[HSE06-D3(BJ) on r²SCAN+rVV10 geometries] one He atom on free-standing monolayer 1H-MoSe2 with O in place of one Se of the upper face, in its physisorption well on the upper side: calculated Γ-point energy gap E_g in a supercell with 81 sheet atoms = 1.89 eV
[optB88-vdW//rev-vdW-DF2] SiH2I(ads) on Si-terminated t-WSi2(112) (F precoverage = 14.5 nm⁻²), periodic surface cell of 1.24 square nanometres (remark: the same calculation in rev-vdW-DF2 missed its lab check on clean surfaces; the surface itself rearranges; the layer rearranges into a lower form than its reference; an adsorbed state may be short-lived; the layer has a lower arrangement that the search missed; may include a further rebuilding of the surface): change in adsorption energy relative to the clean surface (positive = weaker binding) = 1.08 eV
[BEEF-vdW on rev-vdW-DF2 geometries] bare tetragonal SrTiO3(001), SrO-ended, ordered monolayer of C6H6O (R-OH → RO* + H*, R = phenyl, H* on a surface anion), 4.95 molecules per nm², 3 per cell (remark: not checked against measurements): reaction energy per molecule relative to the uncoated surface and gas-phase molecules (negative = favorable) = -1.32 eV
[r²SCAN+rVV10] a-Si2N2O slab carrying 1.7 NH2, 3.4 OH and 3.4 NH per nm² of surface, etch step (*NH)2(*O)SiF + HF(g) + NH3(g) → (*NH)(*O)SiF2 + *NH2 + NH3(g) (HF breaking the Si-N back bond, with NH3 as the proton's relay), Si center with initial d(Si–F) = 1.59 Å, d(Si–O) = 1.64 Å and d(Si–N) = 1.69, 1.71 Å, breaking the 1.71 Å bond, cell area 1.18 nm² (remark: not checked against measurements; a proton is already shared or passed in the adsorbed state; one patch of a glass that a learned potential made; one site of one small amorphous model; the surface is metastable, as it has a lower form): ΔE_ads of the co-adsorbed reactant pair (negative if favorable) = -1.63 eV
[r²SCAN + T-matrix and Boltzmann transport] 3C-carborundum [F-43m], fluorine replacing carbon, q = +2, 1 unpaired spin, without phonon-carrier scattering (remark: this method missed its lab check on dopants that give free carriers; the defect's scattering is probably a little low; leaves out scattering by the defect's spin or reorientation; may not be converged in the phonon mesh; rough, as it's largely extrapolated to long waves; rough, as an atom is too loosely held to be harmonic): lattice thermal conductivity at 300 K for a defect concentration of 1 × 10²¹ cm⁻³ = 43.2 W m-1 K-1
[PBE0-D3(BJ)//ωB97X-D3(BJ)] product complex of the gas-phase protolysis Rh(EtCp)(cod) + CH3OH → Rh(CH3O)(cod) + EtCpH, singlet; EtCpH: 1-ethylcyclopentadiene, cod: 1,5-cyclooctadiene (remark: not checked against measurements): enthalpy at 298 K with respect to the infinitely separated reactants = 89.0 kJ/mol
[r²SCAN+rVV10//rev-vdW-DF2] Ir(acac)3* → Ir(acac)2* + acac* on B-precovered Ir(211) (2.2 B/nm²), 1.82 nm² cell, acac: acetylacetonate (remark: the same calculation in rev-vdW-DF2 missed its lab check on clean surfaces' barriers; DFT didn't follow the whole path; the clean surface's value is doubtful): ΔE_TS relative to the clean surface (gas-phase reference for both) = -0.18 eV
[LAK with a full core hole on r²SCAN geometries] amorphous In-Zn oxide (In:Zn = 1:2), O atom (neighbours Zn at 2.02 Å (which has 4 O), Zn at 2.06 Å (4 O), Zn at 2.09 Å (4 O), In at 2.12 Å (5 O); 2.34 Å from the defect) at an O vacancy (charge +2; the missing O was bonded to 3 In and 2 Zn; nearest metals Zn at 2.2 Å, In at 2.4 Å, In at 2.4 Å, Zn at 2.4 Å and In at 2.6 Å) (remark: such values missed their lab check; a learned potential made the glass): O K-edge absorption onset shift relative to the same atom without the defect = 0.34 eV, O K-edge XANES centroid shift (same atom, with defect minus without) = -0.25 eV
[rev-vdW-DF2] alpha-cristobalite SiO2 (101) surface carrying 4.9 × 10¹⁴ single silanols/cm², band of the symmetric Si-C stretch of CH3 bonded to Si (mixed with the Si-O stretch of O bonded to C and Si; motion of the slab's own bonds; one mode per cell) at the reacting site after the step O-H* + SiMe3(OMe) → O-SiMe2(OMe)* + CH4, slab model with a cell area of 1.6 nm² (remark: not checked against measurements; the product may have lower forms; less sure, as it couples to atoms that were held): infrared intensity I_⊥ (per cell, field perpendicular to the surface plane) = 1.3 km/mol
[ωB97M-V/SMD//B3LYP-D4] Hf–O scission reaction between HF and a water-solvated hafnium silicate cluster (HfF3-OSi(OH)3), plus 3 explicit H2O, etchant conc. 1 M, route beginning with attachment of the incoming group to the metal (remark: this method missed its lab check; the metal has fewer neighbors than in many solids, so may react far more easily than its film; the metal may hold too few waters; ωB97M-V's barriers on metals are below measured ones; forms with a further bridge, which can be much lower, were left out): gas-phase electronic component of the free-energy barrier at 25 °C = 83.8 kJ/mol, continuum solvation component of the Gibbs free energy barrier at 25 °C = -52.8 kJ/mol, ZPE correction to the activation free energy at 25 °C = 0.2 kJ/mol, thermal enthalpy contribution to ΔG‡ at 25 °C = 0.5 kJ/mol, entropy term (-TΔS) of the free energy barrier at 25 °C = -0.6 kJ/mol
[ωB97M-V//ωB97X-D3(BJ)] gaseous In(NH2)(NHtBu)2, name: amidobis(tert-butylamido)indium: In-centred 5p character of the orbital holding the additional electron in the structurally relaxed anion = 38 %, In-centred 5s character of the orbital holding the additional electron in the structurally relaxed anion = 25 %, N-centred 2p character of the orbital holding the additional electron in the structurally relaxed anion = 24 %, fraction of the relaxed anion's excess-electron orbital outside the occupied free-atom shells = 6 %, √⟨r²⟩ of the excess-electron orbital at the anion's equilibrium structure = 2.3 Å
[HISS] diamond cubic elemental silicon [Fd-3m], complex formed by a substitutional boron impurity and a manganese interstitial, total magnetic moment 5 μB for q = +1 and 4 μB for q = 0 (remark: from an extrapolated curve; such barriers missed their lab check, and real ones can be far lower): ΔE_b for electron capture, q = +1 (classical, from potential energy curves along the configuration coordinate) = 0.27 eV
[PBEsol on r²SCAN geometries] ruthenium monoaluminide [Pm-3m], rhodium diffusion via vacancies, replacing ruthenium, with a ruthenium-site vacancy as its partner (remark: not checked against measurements): solute–vacancy binding enthalpy at 0 K (positive when the pair is bound) = 0.05 eV
[r²SCAN+rVV10//rev-vdW-DF2] Al(CH3CH(CH2)CH3)F2(ads) on Al-terminated ZrAl3(110) in the D0₂₃ structure (remark: the same calculation in rev-vdW-DF2 missed its lab check): ΔE_ads (negative for stable adsorption) = -2.41 eV, formation energy referenced to solid Al and gas-phase CH4, HF and H2 = -2.25 eV
[PBEsol ΔSCF on r²SCAN+rVV10 geometries] bare GaN(10-10), C atom (in CH3; bonded to 3 H, and to Ga of the surface) of reacted SiHMe3 (split into C2H7Si (on N) and CH3 (on Ga)), coverage 1.01 per nm² (remark: its lab check passed, but had no case like this; other products may be lower): BE(C 1s) relative to E_vac of the surface prior to adsorption (single-line experimental calibration) = 288.64 eV
[r²SCAN-D4//ωB97X-D3(BJ)] gaseous NbF5(py), name: pentafluoro(pyridine)niobium (remark: not checked against measurements): vertical ionization energy = 10.52 eV, first adiabatic ionization energy = 10.13 eV, electron affinity at the fixed neutral geometry = 1.09 eV, electron affinity (adiabatic) = 1.14 eV, VDE (anion) = 1.69 eV
[HSE06-D3(BJ)//r²SCAN+rVV10] InF3(01-12), ligand transfer F* + HCl → Cl* + HF, which hands Cl to a top In atom (originally bonded to 6 F), 1.17 nm² cell (remark: r2SCAN+rVV10 missed its lab check on barriers; a more strongly bound state lies off this path): overall activation energy with desorption included, taken as the largest climb from any state to a later one = 0.61 eV
[rev-vdW-DF2] the reaction Ru(CH2CHCHCH2)(PhEt)* → Ru(cyclo[C(CHCH3)CHCHCHCHCH])(CH2CHCHCH2)* + H* on Ru(0001) precovered with 7.5 H per nm², 1.59 nm² cell, PhEt: ethylbenzene (remark: this method missed its lab check on clean surfaces' barriers; a bond is so stretched that an adsorbate may be little more than its pieces): activation barrier relative to the adsorbed reactant = 0.45 eV
[rev-vdW-DF2] the reaction HCl* → Cl* + H* on Ni-terminated δ-Ni2Si(100) (axes b < a < c) precovered with 2.9 PF3 per nm², 1.05 nm² cell (remark: this method missed its lab check on clean surfaces' barriers): activation barrier relative to the adsorbed reactant = 0.08 eV, reverse barrier height, E_b,rev, from products at infinite separation on the surface = 1.09 eV
[r²SCAN+rVV10] bare Ge(100), with buckled dimers (p(2×2)), reaction InMe2* → InMe* + Me* (further dissociation; following InMe3 → InMe2* + Me*; the grafted In is bonded to two Ge of the surface), 1.28 nm² cell (remark: not checked against measurements): reaction energy (negative = exothermic) = -0.75 eV, E_rxn to the product, at the best site located = -1.08 eV
[DD-PBE0 on HSE06 geometries] monoclinic hafnium(IV) oxide, complex formed by aluminum replacing hafnium and aluminum replacing hafnium, charge -1, spin 1/2, about C1 symmetry, nucleus: Hf with 7 O at 2.02 to 2.32 Å, 2.18 Å from the atom with the most spin (remark: this charge is never the stable one): net unpaired spin inside the atomic Voronoi polyhedron = -0.004 electrons
[r²SCAN ΔSCF on r²SCAN+rVV10 geometries] bare Cu(111), Cl atom (in Cl3Mo; bonded to Mo, and to 2 Cu of the surface) of the adsorbed product of the step MoCl4* → MoCl3* + Cl* (earlier: MoCl5 dissociates at its bond to Cl), coverage 1.14 per nm² (remark: its lab check passed, but had no case like this; the product may have lower forms): Cl 2p3/2 core-level binding energy relative to E_F (calibrated against one experimental peak) = 198.50 eV
[PBEsol ΔSCF on r²SCAN+rVV10 geometries] bare Ti(0001), surface Ti atom (bonded to H and 9 Ti, and to 2 O of the adsorbate; 0.1 Å above the adsorbate-free surface's top heavy atom) beside reacted hexafluoroacetylacetone (enol) (split into C5HF4O2 (on Ti), 2 × F (on Ti) and H (on Ti)), coverage 0.84 per nm² (remark: its lab check passed, but had no case like this; other products may be lower): Ti 2p3/2 core-level binding energy relative to E_F (calibrated against one experimental peak) = 454.05 eV, Ti 2p3/2 BE shift from the substrate signal = 0.32 eV
[r²SCAN on HSE06 geometries] rutile germanium(IV) oxide, arsenic replacing germanium, charge 0, spin 1/2, about D2h symmetry, nucleus: O with 2 Ge at 1.87 to 1.91 Å and 1 As at 1.93 Å, 1.93 Å from the atom with the most spin, mean of 4 alike (remark: this charge is never the stable one; in a test radical the isotropic part was over 25% off the all-electron value): Fermi contact hyperfine coupling a_iso of ¹⁷O = -108 MHz, ¹⁷O anisotropic HFCC A_aniso (A∥ = A_iso + 2A_aniso) = -14.3 MHz
[G0W0@ωB97X-D3(BJ)//ωB97X-D3(BJ)] gaseous LaS, name: lanthanum monosulfide (remark: not checked against measurements): ionisation energy of occupied level 1, counted from the highest, degenerate levels grouped = 5.8 eV, ionisation energy of occupied level 2, counted from the highest, degenerate levels grouped = 8.3 eV, ionisation energy of occupied level 3, counted from the highest, degenerate levels grouped = 8.4 eV, ionisation energy of occupied level 4, counted from the highest, degenerate levels grouped = 17.7 eV, ionisation energy of occupied level 5, counted from the highest, degenerate levels grouped = 26.0 eV, ionisation energy of occupied level 6, counted from the highest, degenerate levels grouped = 26.2 eV
[r²SCAN ΔSCF on HSE06 geometries] amorphous Al2O3 on amorphous InGaZnO4, O atom (bonded to 1 W at 1.82 Å, 1 Ga at 1.94 Å and 1 In at 2.40 Å; bonded to the added W; 2.5 Å into the amorphous InGaZnO4 from the interface) at W on Ga's site with added F (charge +2; at the interface) in a stack (remark: atoms' shifts narrowly missed their lab check; one small model of the interface; includes a wider rearrangement of the stack; atoms move off their sites): E_B(O 1s, with defect) − E_B(O 1s, same atom without defect) = 1.58 eV
[rev-vdW-DF2] CH2N(CH2)CH2 adsorbed on Al/Cu-terminated η2-CuAl(001) (axes b < c < a): nearest-neighbour C_ads–Al_surf distance = 2.08 Å, longest intra-adsorbate C-N bond length = 1.43 Å
[r²SCAN on HSE06 geometries] α-Al2O3 [R-3c], Mg on Al's site next to N on O's site, charge 0, spin 1, about C1 symmetry: total spin-up minus spin-down population of the Al atoms = 0.01 electrons, total spin-up minus spin-down population of the Mg atoms = 0.02 electrons, total spin-up minus spin-down population of the N atoms = 1.53 electrons, total spin-up minus spin-down population of the O atoms = 0.44 electrons
[PBEsol on HSE06 geometries] rutile titanium(IV) oxide, osmium replacing titanium, charge +1, spin 3/2, about D2h symmetry, nucleus: Ti with 6 O at 1.93 to 2.00 Å, 3.59 Å from the atom with the most spin, mean of 4 alike (remark: hardly checked against measurements for such a metal): A_iso(⁴⁷Ti) = -1.08 MHz, A_dip(⁴⁷Ti) (A∥ = A_iso + 2A_dip) = -0.24 MHz
[binary-encounter-Bethe (BEB) theory on G0W0 levels//ωB97X-D3(BJ)] gaseous Si(OSiH3), name: (siloxo)silicon (remark: not checked against measurements): E(σ_max) for electron-impact ionization = 63 eV
[DFT-HSE06] rock-salt magnesium monoxide, complex formed by fluorine replacing oxygen and scandium replacing magnesium, charge +1, spin 1/2, about C2v symmetry, nucleus: Sc with 5 O at 2.12 to 2.20 Å and 1 F at 2.26 Å, part of the defect and with the most spin: net unpaired spin inside the atomic Voronoi polyhedron = 0.757 electrons, PAW-sphere s spin population of the atom = 0.006 electrons, p-projected spin magnetization within the atom's PAW sphere = 0.006 electrons, N_d↑ − N_d↓ in the atom's PAW sphere = 0.758 electrons
[HSE06 on r²SCAN geometries] amorphous InGaZnO_x (In/Ga/Zn molar ratio 2/1/3), Zn atom (bonded to 4 O; 2.98 Å from the defect) at interstitial H (charge -1; as a hydroxyl; nearest metals Zn at 2.5 Å, Ga at 2.7 Å, Zn at 2.7 Å, In at 2.9 Å and In at 2.9 Å) (remark: such values missed their lab check; a learned potential made the glass; it may ionize in a larger cell; metals trap two of the electrons, and in HSE06 such forms are almost never as stable as charge +1; includes a lasting rearrangement of the glass): ⁶⁷Zn NQCC (C_Q) = 33.8 MHz